Calculated properties

CuF2, sheet, on the lattice of AgF2 by DFT (r2SCAN) -> conduction band minimum below the vacuum level 6.84 eV
rhombohedral ScGaAl2Se6 [R3, No. 146] by WC (remark: doubtful: it includes the strain energy of another functional's geometry) -> formation energy per atom -0.91 eV/atom
TiMoGeSi3 [Amm2] by DFT (PBEsol) -> density of states within about 0.2 eV of the Fermi energy 0.419 states/eV per atom
LiCaTl2 [F-43m] by DFT (PBEsol) -> density of states within about 0.2 eV of the Fermi energy 0.569 states/eV per atom, Fermi-surface average of v_F 6.048 10⁵ m/s
PtAu [P4/mmm], -1% biaxial strain in the (110) plane by DFT (PBEsol) -> lattice strain Δd/d_0 of the (110) planes 1.635 %
anti-Ruddlesden-Popper Sr4Sb2O [I4/mmm] by DFT (PBE) -> c13 22.22 GPa, c33 72.33 GPa, c44 23.88 GPa, ν_VRH 0.226, v_L (polycrystal) 4.102 km s⁻¹, aggregate shear-wave velocity V_S 2.439 km s⁻¹
hexagonal SnO2 [P6222, No. 180] by PET-OMat-S (machine-learned potential) -> frequency of the lowest Γ-point optical mode (negative values denote imaginary frequencies) -134.5 cm⁻¹
Al3AsSb2 [Imm2] by DFT (r2SCAN) -> calculated E_gap 1.38 eV
rhombohedral CuNiSeTe [R3m, No. 160], at 12 GPa by DFT (PBE) -> density of states within about 0.2 eV of the Fermi energy 0.567 states/eV per atom, Fermi-surface average of v_F 5.899 10⁵ m/s
orthorhombic LiLaPbP2 [Pmmm, No. 47] by MS2 (remark: doubtful: it includes the strain energy of another functional's geometry) -> formation energy per atom -0.73 eV/atom
rhombohedral LiSbTe2 [R-3m, No. 166] by PET-MAD-S 1.6 (machine-learned potential) -> Voigt–Reuss–Hill shear modulus 20.00 GPa, polycrystalline Young's modulus (Hill) 49.15 GPa, c11 61.69 GPa, c12 17.47 GPa, c13 17.14 GPa, c33 47.21 GPa
orthorhombic CrGeTe2 [Pnnm, No. 58], +0.8% biaxial strain in the (001) plane by BLYP -> net magnetization 1.00 μB/atom
half-Heusler TiPtGe [F-43m], +0.5% biaxial strain in the (111) plane by DFT (r2SCAN) -> calculated lowest direct band-gap energy E_dir 1.946 eV
hexagonal Ti3C2Ta [P63/mmc, No. 194] by PET-OMat-S (machine-learned potential) (remark: without LO-TO splitting) -> highest phonon wavenumber at q = 0 (without LO–TO splitting) 651 cm⁻¹
cubic Mg4PbSiO8 [F-43m, No. 216] by optB88-vdW -> volume per atom 11.2 Å³/atom
trigonal Ca3P2 [P-3m1, No. 164], +2% uniaxial strain along [11-20] by DFT (PBEsol) -> low-frequency dielectric constant 17.3